Computed values

r2SCAN meta-GGA gives Al2 B2 O7 Sr1 [R32, rhombohedral] a calculated minimum direct band gap of 5.30 eV.

HSE06 hybrid DFT predicts that ordered K0.5Li0.5PS3 [P1, triclinic] has a calculated minimum direct band gap of 3.67 eV.

In experiments on Pb1 Se1 (rocksalt, Fm-3m), the smallest direct gap is 0.29 eV (300 K). HSE06 hybrid DFT gives Pb1 Se1 [I4_1/a, tetragonal] a calculated minimum direct band gap of 1.56 eV.

HSE06 hybrid DFT predicts that Br3 Ga1 Rb1 [Fm-3m, cubic] has a calculated minimum direct band gap of 1.73 eV.

HSE06 hybrid DFT predicts that Hg2 I2 Te1 [P2_1, monoclinic] has a calculated minimum direct band gap of 2.28 eV, a crystallographic density Dx of 6.30 g/cm³ and an energy above the convex hull of competing phases of 11 meV atom⁻¹.

r2SCAN+U predicts that Fe2 Li1 Mn1 O4 [P1, triclinic] has a calculated minimum direct band gap of 1.13 eV.

HSE06 hybrid DFT gives Ba4 Na2 O11 W2 [Amm2, orthorhombic] a calculated minimum direct band gap of 4.88 eV.

DFT (PBE) gives Mn1 O4 S1 [I4_1/amd, tetragonal] a calculated minimum direct band gap of 3.28 eV.